Computed values

crystal  symmetry  system  theory  remark  result
Sn substituting for Ir at the Σ5 (310)[001] symmetric tilt grain boundary in IrAl with the CsCl structure  -  substitutional at the most open Ir site, one solute per 0.85 nm²  DFT (r2SCAN)  not checked against measurements  solute segregation energy, referenced to a substitutional site in bulk IrAl (negative values favour segregation) -2.77 eV
hydroxylated α-cristobalite SiO2(101) (single silanols, 4.9 OH/nm²)  -  band of the Hf-N stretch of NH2 bonded to Hf and N (one mode per cell) at the reacting site after the step O-HfCl3* + N2H4 → O-HfCl2(NHNH2)* + HCl (earlier: HfCl4 binds at O-H and loses Cl as HCl), slab model with a cell area of 1.6 nm²  r²SCAN+rVV10  not checked against measurements; the product may have lower forms; less sure, as it couples to atoms that were held  per-cell infrared absorption intensity for light polarized normal to the surface 14 km/mol
CuAu-I ordered InGaAs2  P-4m2  Ru on Ga's site, net spin 0 μB at charge +1 and 1 μB at charge 0  HISS  from an extrapolated curve; such barriers missed their lab check, and real ones can be far lower  classical barrier for electron capture at charge state +1 (configuration-coordinate diagram) 0.09 eV
alpha-GaN  -  Zn-Be pair (ZnGa–BeGa), charge -1, spin 1/2, about C1 symmetry, nucleus: Ga with 4 N at 1.95 to 1.97 Å, 4.59 Å from the atom with the most spin  PBEsol on HSE06 geometries  -  Voronoi spin population of the atom 0.006 electrons
the reaction SiH4* → SiH3* + H* on Ru/Si-terminated CsCl-type RuSi(110) precovered with 2.1 tmm per nm²  -  0.97 nm² cell, tmm: trimethylenemethane  optB88-vdW//rev-vdW-DF2  the same calculation in rev-vdW-DF2 missed its lab check on clean surfaces' barriers  E_a of the reverse step, with the products adsorbed apart as the reference 0.44 eV; transition-state energy referenced to the vapor-phase reactant -1.18 eV
a-In-Ga-O (cation ratio In:Ga = 1:2)  -  Ga atom (bonded to 4 O; to 5 O without the defect; 2.22 Å from the defect) at an O vacancy holding one H (charge +1; as H on metal; the missing O was bonded to 1 In and 3 Ga; nearest metals Ga at 1.9 Å, Ga at 1.9 Å, Ga at 2.2 Å, In at 2.3 Å and Ga at 3.4 Å)  HSE06 on r²SCAN geometries  such values missed their lab check; a learned potential made the glass; the sign means little, as η is near 1  gallium-71 quadrupolar coupling C_Q -20.7 MHz
solid Nb(C5H15N2Si)2(NtBu)(NMe2) (C5H15N2Si has SMILES CN(C)[N-][Si](C)(C)C)  -  molecular solid, P21/c, 4 f.u. per primitive cell, assumed isostructural with the tantalum analogue  r²SCAN+rVV10//rev-vdW-DF2  the same calculation in rev-vdW-DF2 missed its lab check on differences between like compounds  sublimation energy excluding zero-point and thermal contributions 130.5 kJ/mol; heat of sublimation at 298 K (approximated as static energy − 2RT) 125.6 kJ/mol
the reaction Cu(hfac)(vtms)* + H* → Cu(vtms)* + Hhfac* on Al/Cu-terminated θ-CuAl2(101)  -  Hhfac: hexafluoroacetylacetone (enol), hfac: hexafluoroacetylacetonate, vtms: vinyltrimethylsilane, SiC5H12  RPBE//rev-vdW-DF2  only an estimate, as no saddle converged  activation barrier with respect to the separately adsorbed reactants 1.02 eV
a-InGaZnO (In:Ga:Zn = 1:1:2)  -  Zn atom (bonded to 3 O; to 4 O without the defect; 2.17 Å from the defect) at an O vacancy holding one H (charge +1; as H on metal; the missing O was bonded to 1 Ga and 3 Zn; nearest metals Zn at 1.8 Å, Zn at 1.8 Å, Zn at 2.2 Å, Ga at 2.7 Å and Zn at 3.3 Å)  LAK on r²SCAN geometries  such values missed their lab check; a learned potential made the glass  ⁶⁷Zn quadrupolar coupling constant C_Q 45.9 MHz
reaction Co(Me-amd)2* → Co(CH3NC(CH2)NCH3)(Me-amd)* + H* on Si-terminated CoSi2(111) precovered with 16.1 Si per nm²  -  1.49 nm² cell, Me-amd: N,N'-dimethylacetamidinate  harmonic transition-state theory on r²SCAN+rVV10//rev-vdW-DF2  the same calculation in rev-vdW-DF2 missed its lab check on clean surfaces' barriers; may be too fast, as any rise to the separated fragments isn't counted; may be bound too weakly, as this method favours another spin  log10(k_f/s⁻¹) at 200 °C -1.6; log10(k_f/s⁻¹) at 300 °C 0.8; log10(k_f/s⁻¹) at 400 °C 2.4; log₁₀ of the surface reaction probability per collision from the gas phase at 300 °C 0.0
Cl interstitial in low-density amorphous InGaZnO4 (4.75 g/cm³)  -  where at charge -1 it settles as chloride, Cl forming a 2.42 Å bond to Zn and a 2.66 Å bond to In, Fermi level at the bottom of the conduction band, ½Cl2 as the reference state  DD-PBE0  a learned potential made the glass; not checked against measurements; one site in one model; includes a lasting rearrangement of the glass  formation energy in charge state -1 -2.36 eV
Ru diffusion along the Σ11 symmetric tilt grain boundary of fcc Rh with boundary plane (113) and tilt axis [1-10]  -  -  DFT-PBEsol  the same calculation in r2SCAN missed its lab check; not relaxed in its magnetic state  E(Ru_Rh + V_Rh pair) − E(most stable Ru state there) 1.73 eV
Ge diffusing along the Cu(111)/TiN(111) CSL interface (N termination)  -  4:3 supercell match, relative rotation 30°, with the strain (-2.4% and -2.4%) applied to TiN  DFT (r2SCAN)  this method missed its lab check; an idealized interface  segregation energy referenced to the solute's lowest-energy site in bulk Cu (negative values favor segregation) 0.06 eV
HCOOH adsorbed on Ru(10-15) precovered with 8.9 CO per nm²  -  1.35 nm² cell  rev-vdW-DF2  the layer rearranges into a higher form than its reference, and a lower one may exist; the search may have missed a lower arrangement of the layer  Bader net charge Q_ads 0.09 e; adsorption-induced work function change -0.67 eV; maximum harmonic vibrational wavenumber of the adsorbate 3144 1/cm
4H-SiC  P6_3mc, #186  vacancy-Sc pair (VC–ScSi), 4H polytype, charge -2, spin 1/2, on the hexagonal site of C and the quasi-cubic site of Si, about Cs symmetry, nucleus: C with 4 Si at 1.85 to 1.90 Å, 3.58 Å from the atom with the most spin, mean of 2 alike  hybrid DFT (HSE06)  -  A(¹³C) principal value (smallest in magnitude) 6.94 MHz; intermediate-magnitude principal value of the ¹³C hyperfine tensor 7.37 MHz; principal ¹³C hyperfine coupling constant of largest magnitude 12.8 MHz; core polarisation term of the ¹³C isotropic HFCC -1.37 MHz
hydroxylated monoclinic HfO2(-111), with 2.3 terminal OH and 2.3 bridging OH per nm²  -  band of the symmetric C-H stretch of CH3 bonded to C (mixed with the symmetric C-H stretch of CH2 bonded to two C; one mode per cell) at the reacting site after the step O-H* + Si(nPr)Cl3 → O-Si(nPr)Cl2* + HCl, 1.3 nm² cell  r²SCAN+rVV10  the product may have lower forms  bond length averaged over the stretching bonds 1.094 Å; interatomic force constant along the bond axis, from the Cartesian Hessian 29.6 eV/Å²; portion of the band attributable to the stated motion 76 %
Co_Al substitutional defect at the Σ9 (221)[1-10] symmetric tilt GB in NiAl (CsCl type)  -  Al substitutional site, 1.7 Å off the boundary plane, 1 solute/0.74 nm²  DFT (r2SCAN)  not checked against measurements  solute segregation energy, referenced to a substitutional site in bulk NiAl (negative values favour segregation) -0.07 eV
alpha-Al2O3  R-3c, #167  Ir interstitial (Ir_i), charge +2, spin 1/2, about Ci symmetry, nucleus: Al with 6 O at 1.81 to 1.99 Å, 3.75 Å from the atom with the most spin, mean of 2 alike  hybrid DFT (HSE06)  the isotropic part lacks core polarization  principal ²⁷Al hyperfine coupling of smallest magnitude 7.23 MHz; principal ²⁷Al hyperfine coupling of second-largest magnitude 7.52 MHz; ²⁷Al principal hyperfine constant A_ii (largest in magnitude) 11.3 MHz
monoclinic ZrO2  P21/c  Cl on O's site next to Si on Zr's site, charge -1, at a 3-fold site of O, C1 symmetry  PBEsol at r²SCAN's lattice  -  mean Si–O distance (defect Si to 2 O neighbours) 1.713 Å
vitreous La2Si2O7  -  reaction La-O + HBr → La-Br + H-O of one molecule with one La-O bond, min. found across such bonds  r²SCAN on r²SCAN+rVV10 geometries  the same calculation in r2SCAN+rVV10 missed its lab check on reaction energies; a learned potential made the glass; the search is unsure in glasses with a metal; the attacked bond doesn't fully break  product-state energy with the free molecule plus empty glass as the zero of energy (negative = more stable) -1.54 eV
ScF3(100) at its fivefold site  -  reaction Sc(CH3COO)2* + F* + CH3COOH(g) → Sc(CH3COO)3* + HF(g) at a top Sc atom (originally bonded to 5 F), 1.62 nm² cell  rev-vdW-DF2//r²SCAN+rVV10  not checked against measurements; a state may be metastable; includes a rearrangement of the surface  energy of reaction for ligand uptake 0.34 eV
monoclinic Ga2O3  -  Ti-Be pair (TiGa–BeGa), charge state 0, at two Ga sites coordinated by 4 O at 1.84–1.87 Å and 6 O at 1.94–2.08 Å, respectively  DFT (r2SCAN)  -  O Bader charge (one atom, 0.9 Å from the defect center) -1.24 e; O Bader charge (one atom, 2.0 Å from the defect center) -1.41 e; mean Bader charge on 2 O atoms at 2.4 Å from the defect centre -1.25 e; Ga Bader charge (one atom, 2.6 Å from the defect center) 1.91 e; Ga Bader charge (one atom, 2.8 Å from the defect center) 1.99 e; O Bader charge (one atom, 2.8 Å from the defect center) -1.41 e
SnF4 surface with (001) orientation  -  reaction Sn* + 4 F* + 2 CH3OH(g) → Sn vacancy + SnF2(OCH3)2(g) + 2 HF(g) at a top Sn atom (originally bonded to 6 F), in-plane supercell area: 1.65 nm2  rev-vdW-DF2//r²SCAN+rVV10  r2SCAN+rVV10 missed its lab check on which materials etch  overall reaction energy, normalized per atom removed 3.69 eV
intermediate in the aqueous oxidation of the Si-H bond of Si(SiH3)3-H (a cluster model of silicon) by H2O2  -  1 further explicit water, etchant at 1 mol/L, multistep oxidation; at this point: adduct  ωB97M-V/SMD//B3LYP-D4  -  Si-H WBO (bond to leaving group) 0.75; intrinsic atomic orbital (IAO) charge on the Si center 0.20 e; charge of the departing H atom in the intrinsic atomic orbital basis -0.26 e; Si–O Wiberg index for the newly created bond 0.28
bare bixbyite In2O3(111)  -  band of the In-O stretch of O bonded to Hf and three In (mixed with the In-O stretch of O bonded to Hf and two In; symmetric Hf-Cl stretch of Cl bonded to Hf; one mode per cell) at the reacting site after the step HfCl4 → HfCl3* + Cl*, 1.8 nm² cell  rev-vdW-DF2  the product may have lower forms  bond length averaged over the stretching bonds 2.242 Å
a-InGaZnO (In:Ga:Zn = 1:4:1)  -  O atom (bonded to 1 In, 1 Ga and 1 Zn; 2.98 Å from the defect) at interstitial H (charge -1; as H on metal; nearest metals Ga at 1.6 Å, Zn at 1.8 Å, Ga at 2.8 Å, Ga at 2.9 Å and In at 3.1 Å)  HSE06 on r²SCAN geometries  such values missed their lab check; a learned potential made the glass; usually not the lowest form at this charge; includes a lasting rearrangement of the glass  ¹⁷O quadrupole coupling constant (C_Q) -5.08 MHz
a-InGaZnO (In:Ga:Zn = 2:1:3)  -  In atom (bonded to 4 O; 2.76 Å from the defect) at interstitial H (charge -1; as H on metal; nearest metals In at 1.8 Å, Zn at 2.4 Å, Zn at 2.5 Å, In at 2.8 Å and Zn at 3.0 Å)  LAK on r²SCAN geometries  such values missed their lab check, which had only other elements; a learned potential made the glass; usually not the lowest form at this charge  ¹¹⁵In NQCC (C_Q) 276 MHz
polar orthorhombic HfO2 (space group 29) with cation-site Y at 12.5% and compensating O vacancies on 3.12% of the O sublattice  -  ε = +2% (biaxial), (111) film, Hf28Y4O62 SQS supercell, uniform P reversal, oxygen moving across the cation planes via a Pbcm structure  r²SCAN+rVV10  this method missed its lab check; real films switch at far lower fields  E_c,int from the path's maximum slope, forward direction 23.9 MV/cm; homogeneous-switching coercive field from the path's steepest slope, backward 30.8 MV/cm
a-Ga-Zn-O (cation ratio Ga:Zn = 2:1)  -  O atom (neighbours Ga at 1.88 Å (which has 4 O), Ga at 1.90 Å (4 O), Ga at 1.92 Å (5 O)), pristine structure from quench run 6  r²SCAN ΔSCF  not checked against measurements; a learned potential made the glass  ΔE_B(O 1s) with respect to the pristine-film O average 0.57 eV
second intermediate in the aqueous cleavage of the Ge-Ge bond of Ge(GeH3)(OH)2-GeH3 (a cluster model of germanium) by OH⁻  -  1 further explicit water, etchant at 1 mol/L, associative path; at this point: with the bond broken and a new group on the center  B3LYP-D4/C-PCM  -  d(Ge–Ge) for the bond to the leaving group 4.147 Å
intermediate formed when HO2⁻ oxidizes the Si-Ge bond of the SiGe model cluster Si(GeH3)(SiH3)(OH)-GeH3 in water  -  3 further explicit waters, etchant at 1 mol/L, multistep oxidation; at this point: adduct  ωB97M-V/SMD//B3LYP-D4  -  Si-Ge WBO (bond to leaving group) 0.63; intrinsic atomic orbital (IAO) charge on the Si center 0.86 e; charge of the departing Ge atom in the intrinsic atomic orbital basis -0.09 e
Ia-3 In2O3 with 9.5×10²⁰ As atoms/cm³ occupying 3.12% of the In positions  -  r2SCAN cell dimensions of the dopant-free crystal, periodic neutral dopants on 6-coordinate sites with O ligands, local point group 1, spin-orbit effects excluded  LAK on r²SCAN geometries  not checked against measurements; another form is close in energy, and other methods may prefer it  theoretical average second-lowest impurity-band energy in the gap above the valence-band edge 1.38 eV; theoretical second-lowest gap impurity band minimum relative to the VBM 1.11 eV; theoretical highest energy of the second in-gap impurity band from the bottom above the top of the valence band 1.44 eV; occupation fraction of the 2nd-lowest gap-state impurity band 100 %; As weight of the second-lowest in-gap impurity band 24 %; As-neighbor share of the second-lowest in-gap impurity band 57 %